First-principles data

P6/mmm VB2(10-11) on P63/m Si3N4(10-10); r2SCAN+rVV10 with HSE06 band edges (remark: this method failed a lab check: a barrier's change between two metals on one substrate); electron barrier height 3.11 eV; hole barrier height 2.68 eV
P4/ncc Sr3SiO5(100) on Fm-3m Tl2PtCl6(100); r2SCAN+rVV10 with HSE06 band edges; VBO (Sr3SiO5 − Tl2PtCl6) 1.47 eV; CBO (Sr3SiO5 − Tl2PtCl6) 4.52 eV
Im-3m Fe(110) contact to F-43m ZnSe(110); r2SCAN+rVV10 with HSE06 band edges (remark: this method failed a lab check: a barrier's change between two metals on one substrate); electron barrier height 0.362 eV; hole barrier height 1.98 eV [experiment: Fe on ZnSe: Schottky barrier for electrons = 1.11 eV (300 K, n-type, highest reported value)]
F-43m BeSe(110)/P2_1/c Ba2TiO4(10-1) stack; r2SCAN+rVV10; work of separation W_sep 1.12 J/m2; shortest film–substrate distance 1.52 angstrom; interface dipole 2.22 eV
C2/c ZnSiO3(110)/P4_2/mnm TiO2(100) stack, lattice match 2; r2SCAN+rVV10; work of separation W_sep 0.978 J/m2; shortest film–substrate distance 1.83 angstrom; interface dipole 0.320 eV
HfMoN in P4/nmm, (001) surface; DFT-r2SCAN; WF 2.95 eV
I41/amd HfSiO4(100) on Fm-3m Li2Se(110); r2SCAN+rVV10 with HSE06 band edges; VBO (HfSiO4 − Li2Se) -2.99 eV; CBO (HfSiO4 − Li2Se) 0.619 eV
NiSi2/Si(110) metal-semiconductor junction, with segregated B; DFT-r2SCAN; interfacial energy 0.995 J/m2
B1 zinc oxide; DD-RSH-CAM with spin-orbit coupling; calculated Eg 3.94 eV [experiment: ZnO (wurtzite, P63mc): band gap = 3.4 eV (300 K)]
P63/mmc Ru(10-11) on Pc Ag2ZnSiS4(010), fit 2; r2SCAN+rVV10 with HSE06 band edges (remark: this method failed a lab check: a barrier's change between two metals on one substrate); electron barrier height 1.33 eV; hole barrier height 1.65 eV
WTeS on HfS2; r2SCAN+rVV10 with HSE06 band edges; CBO (WTeS − HfS2) 0.471 eV
Fm-3m LaSb(100)/Fm-3m TiC(100) stack; r2SCAN+rVV10; work of separation W_sep 1.11 J/m2; shortest film–substrate distance 2.25 angstrom; contact potential -0.695 eV
Fm-3m Ag(110) contact to Pnma YScO3(001); r2SCAN+rVV10 with HSE06 band edges (remark: this method failed a lab check: a barrier's change between two metals on one substrate); electron barrier height 3.74 eV; hole barrier height 2.56 eV
F-43m CdS(110) on I4_1/amd ScVO4(101); r2SCAN+rVV10 with HSE06 band edges; VBO (CdS − ScVO4) 1.80 eV; CBO (CdS − ScVO4) -0.226 eV
P6_3mc InN(11-20) on Fm-3m SrF2(110), lattice match 3; r2SCAN+rVV10 with HSE06 band edges; VBO (InN − SrF2) 4.19 eV; CBO (InN − SrF2) -4.20 eV
Fd-3m LaRu2(100) on I41/a BaMoO4(001); r2SCAN+rVV10; shortest film–substrate distance 1.98 angstrom; interface dipole -0.0423 eV